PdRh$_{5}$ (110) surface (P4/mmm, no. 123), slab thickness = 5.7 Å / DFT-HSE06 / calculated bandgap 0.00 eV
MoSi$_{3}$C$_{4}$ (P1, no. 1) / r2SCAN+SOC / D(E) averaged from about 0.4 eV below to about 0.4 eV above E$_{F}$ 0.299 states/eV per atom
Al$_{5}$RhRu$_{4}$ (P4/mmm, no. 123), Fe atom occupying a Ru lattice site (FeRu) (site 1 of 2), 1-in-16 replacement / DFT-r2SCAN / D(E) averaged from about 0.4 eV below to about 0.4 eV above E$_{F}$ 0.545 states/eV per atom / spin polarisation near the Fermi level -6.04 % / net μ$_{spin}$ per cell 3.495 μB / highest spin moment of any atom 2.902 μB
Al$_{2}$FeBiO$_{6}$ (R3, no. 146), neutral Al vacancy (VAl) (site 2 of 2), 40 atoms per supercell / DD-RSH-CAM (remark: not the ground state) / calculated largest E$_{g}$ near the Fermi energy 2.485 eV / calculated HOMO-LUMO gap 0.472 eV / net μ$_{spin}$ per cell 17 μB / highest spin moment of any atom 4.360 μB
Cu$_{8}$Pt (001) surface (I4/mmm, no. 139), slab thickness = 5.4 Å / DFT-r2SCAN (remark: doubtful) / D(E) averaged from about 0.2 eV below to about 0.2 eV above E$_{F}$ 0.323 states/eV per atom
CoIrHfSc (F$\bar{4}$3m, no. 216) / DFT-PBEsol (remark: doubtful: the run may have ended in a false, metastable or unconverged electronic or spin state) / magnetic moment per atom 0.00 μ_B/atom
In$_{2}$CuPd$_{8}$ (C2/m, no. 12) / DFT-HSE06 (remark: doubtful: it includes the strain energy of another functional's geometry) / formation energy per atom -0.46 eV atom⁻¹
ordered Ga$_{0.25}$Al$_{0.75}$As$_{0.5}$Sb$_{0.5}$ (P$\bar{4}$m2, no. 115), neutral antisite Al on the As sublattice (AlAs), 32-atom host supercell, chemical potentials taken from the elemental phases / DFT-PBEsol / energy of formation 3.11 eV